{"compound": "CeRhAs", "space_group": "#62", "method": "r²SCAN", "density [g/cc]": 8.72, "cohesive energy [eV atom⁻¹]": 5.35}
{"compound": "MgPdO3", "space_group": "#148", "method": "r²SCAN", "density [g/cc]": 5.64, "signed distance to the hull of all other phases (positive above) [meV/atom]": 17, "cohesive energy [eV atom⁻¹]": 4.37}
{"compound": "B2H5Cl", "space_group": "#11", "method": "r2SCAN+D4", "density [g/cc]": 1.11}
{"compound": "Co3FeSe8", "space_group": "#10", "method": "r2SCAN+rVV10", "density [g/cc]": 7.06, "signed distance to the hull of all other phases (positive above) [meV/atom]": 7, "cohesive energy [eV atom⁻¹]": 3.81, "Fermi-level density of states [per eV per atom]": 0.22}
{"compound": "Zr5Pt3O", "space_group": "#193", "method": "r²SCAN", "density [g/cc]": 11.18, "signed distance to the hull of all other phases (positive above) [meV/atom]": 1, "cohesive energy [eV atom⁻¹]": 6.84, "Fermi-level density of states [per eV per atom]": 0.73}
{"compound": "KLuHf2O6", "space_group": "#11", "method": "PBE", "density [g/cc]": 8.37, "cohesive energy [eV atom⁻¹]": 6.81}
{"compound": "Zr2FeCo3", "space_group": "#194", "method": "PBE", "density [g/cc]": 8.22, "cohesive energy [eV atom⁻¹]": 5.71, "Fermi-level density of states [per eV per atom]": 1.18}
{"compound": "KMnCl3", "space_group": "Pnma", "method": "r2SCAN+U", "density [g/cc]": 2.67, "signed distance to the hull of all other phases (positive above) [meV/atom]": 5, "observed": "KMnCl3 (tetragonal perovskite): density = 2.67 g/cm³ (flotation in toluene)"}
{"compound": "ZrBeB4", "space_group": "#65", "method": "r²SCAN", "density [g/cc]": 4.59, "signed distance to the hull of all other phases (positive above) [meV/atom]": 68, "cohesive energy [eV atom⁻¹]": 6.23, "Fermi-level density of states [per eV per atom]": 0.15}
{"compound": "PbSnS2", "space_group": "#31", "method": "optB86b-vdW", "density [g/cc]": 6.33, "signed distance to the hull of all other phases (positive above) [meV/atom]": 25, "observed": "PbSnS2 (teallite, Pnma): density = 6.36 g/cm³ (measured on mineral)"}
{"compound": "CsAsTeO6", "space_group": "P4122", "method": "r²SCAN", "density [g/cc]": 5.95, "signed distance to the hull of all other phases (positive above) [meV/atom]": 35, "cohesive energy [eV atom⁻¹]": 3.91}
{"compound": "Li3BN2", "space_group": "C2/c", "method": "r2SCAN+rVV10", "density [g/cc]": 1.80, "signed distance to the hull of all other phases (positive above) [meV/atom]": 18, "cohesive energy [eV atom⁻¹]": 4.42, "observed": "Li3BN2 (α, tetragonal, P42212): density = 1.747 g/cm³ (calculated from X-ray cell)"}
{"compound": "RbCuFeF7", "space_group": "#4", "method": "r2SCAN+U", "density [g/cc]": 4.04, "signed distance to the hull of all other phases (positive above) [meV/atom]": -11}
{"compound": "Li3Sb5O13", "space_group": "#1", "method": "r²SCAN", "density [g/cc]": 5.09, "signed distance to the hull of all other phases (positive above) [meV/atom]": 46, "cohesive energy [eV atom⁻¹]": 4.30}
{"compound": "FeRh2BO6", "space_group": "#62", "method": "r2SCAN+U", "density [g/cc]": 6.26, "signed distance to the hull of all other phases (positive above) [meV/atom]": 37}
{"compound": "(SF2)(N3S3F3)", "space_group": "#1", "method": "r2SCAN+D4", "density [g/cc]": 2.25}